First-principles data

Task: estimate the PBEsol ΔSCF on r2SCAN+rVV10 geometries result for an O atom (bonded to 2 H, and to Mo of the surface) of intact adsorbed H2O on bare Mo(110) (coverage 0.89 per nm²) (remark: at best metastable, as a reacted form is lower).
Answer: core-level O 1s binding energy (from the Fermi level, calibrated to one measured line) 533.55 eV

Task: estimate the ωB97M-V//ωB97X-D3(BJ) result for the gas-phase dissociative ionization e⁻ + HtBu-amd → CH3C(NH)NC(CH3)3 + tBu⁺ + 2 e⁻ (parent molecule: N,N'-di-tert-butylacetamidine).
Answer: thermochemical threshold energy at 0 K 9.90 eV

Q: What does transition-state theory on optB88-vdW//r2SCAN+rVV10 give for Hf(NO3)4 adsorbed on a full inhibitor layer of aniline (bound by aniline → C6H6N* + ½ H2; 2.0 per nm²), less one molecule per cell, on clean (110) facet of W (1.48 nm² periodic slab, gas held at 10 Pa) (remark: not checked against measurements; the adsorbed precursor is ionized, so this holds only at about one per cell; with estimated vibrations)?
A: The log10 of the equilibrium fractional coverage by the intact molecule, ignoring reactions (250 °C) is -4.8.

Task: estimate the ωB97M(2) with measured sublimation enthalpies and rev-vdW-DF2's formation energy of the solid result for the reaction NiCp(NO)(g) + 4 SiH2I2(g) → NiSi2(s) + CpH(g) + 2 SiI4(g) + 7/2 H2(g) + NO(g) (remark: the same calculation in ωB97M-V missed its lab check).
Answer: reaction enthalpy at 298 K -0.11 eV

Q: What does r2SCAN-D4/SMD//B3LYP-D4 with no outer waters and a literature proton hydration energy give for the addition of H⁺ and Cl⁻ to neutral [SnCl(OH)₃(H₂O)₂] in water to form [SnCl₂(OH)₂(H₂O)₂] with elimination of H₂O (remark: not checked against measurements, and ωB97M-V/SMD's mean absolute error on binding constants is 8.1 log units)?
A: The log10 of the equilibrium constant at 25 °C is 9.0.

Q: What does HSE06 on r2SCAN geometries give for a Zn atom (neighbours O at 1.88, 1.91 and 1.94 Å; H at 1.73 Å; nearest metal Ga at 2.85 Å; 1.73 Å from the defect) at interstitial H (charge 0; as H on metal; nearest metals Zn at 1.7 Å, Zn at 2.0 Å, Ga at 2.6 Å, Ga at 3.3 Å and In at 3.3 Å) in amorphous 1:1:2 indium-gallium-zinc oxide (remark: a learned potential made the glass; the structure isn't a minimum in HSE06; the isotropic part lacks core polarization; this form is never the stable one in HSE06)?
A: The isotropic ⁶⁷Zn hyperfine coupling is -54.3 MHz, the principal ⁶⁷Zn hyperfine value (smallest in size) is -37.7 MHz, the principal ⁶⁷Zn hyperfine value (middle in size) is -57.7 MHz and the principal ⁶⁷Zn hyperfine value (largest in size) is -67.6 MHz.

Task: estimate the r2SCAN+rVV10 result for the reaction Si-O + NH3 → Si-NH2 + H-O of one molecule with one Si-O bond in glassy Al₂SiO₅ (at one 1.6 Å bond picked for a low product, with the attacked Si bonded to 4 O, and the leaving O to 1 Si and 1 Al at an angle of 156° to the bond, in the product) (remark: a learned potential made the glass; other bonds change too).
Answer: Bader charge of the attacked Si 3.20 e, Bader charge of the leaving O -1.51 e, Bader charge of the molecule's N -1.71 e and Bader charge of the transferred H 0.65 e

Q: What does r²SCAN give for an In atom (with a share of the trapped electrons; neighbours O at 2.07, 2.15, 2.19 and 2.30 Å; nearest metal In at 2.96 Å; 1.95 Å from the defect) at an O vacancy (charge 0; the missing O was bonded to 3 In; nearest metals In at 1.9 Å, In at 2.0 Å, In at 3.0 Å, Zn at 3.3 Å and In at 3.6 Å) in amorphous InGaZnO4 of low density (4.75 g/cm³) (remark: such values missed their lab check, which had only other elements; a learned potential made the glass)?
A: The quadrupole coupling C_Q of ¹¹⁵In is 207 MHz and the field-gradient asymmetry η is 0.08.